At the PET-OMat-S (machine-learned potential) level, LiZnN (lithium zinc nitride) (R3m) shows a compression modulus of 48 GPa.
At the HSE06+D3 level, HfZrS₂Se₂ (Cm) (+3% uniaxial strain along [010], other dimensions held) shows a nearest-neighbor distance averaged over all atoms of 2.582 Å, a minimum distance from S to its nearest neighbors of 2.526 Å and a longest S bond length in the first coordination shell of 2.573 Å.
At the HISS level, RuRh (Pmmn) (on the lattice of RuPt) shows a theoretical band-gap energy of 0.0 eV.
At the r²SCAN level, Y₂MgAl (P4/mmm) shows a bulk resistivity × MFP, basal plane of 23.87 10⁻¹⁶ Ω m² and a ρλ product along [001] of 25.78 10⁻¹⁶ Ω m².
According to r²SCAN, HfZrTa₂N₄ (Pmm2) has a bulk resistivity at room temperature of 28 μΩ-cm.
According to r²SCAN, Mn₃Ga₂Al (Cmmm) (+3% shear strain between [010] and [001]) (remark: without LO-TO splitting) has a highest phonon wavenumber at q = 0 (without LO–TO splitting) of 329 cm^-1.
According to r²SCAN, Mg2CuGaSe4 (I-42m) (+2.4% uniaxial strain along [110]) has an energy relative to the unstrained structure of 2.706 meV per atom and a tension-positive uniaxial stress of 1.478 GPa.
According to r²SCAN, Ag₄Cu (Immm) has an average DOS within approximately ±0.2 eV of the Fermi level of 0.247 states/eV per atom.
At the r²SCAN level, Ba₂Au₂SnAs (P6̄m2) shows a ρλ product along [001] of 245.3 10⁻¹⁶ Ω m².
At the PBEsol level, TaNb₅S₆ (P3̄1m) (+3% biaxial strain in the (0001) plane) (remark: doubtful) shows an energy relative to the unstrained structure of 24.55 meV per atom.
According to r2SCAN+D3(BJ), CdGa₂SnO₆ (P3̄m1) (remark: doubtful) has a lattice parameter c of 13.52 Å.
According to r2SCAN+SOC, Ca₂HfSe₄ (I4/mmm) has a V/N of 28 Å3/atom.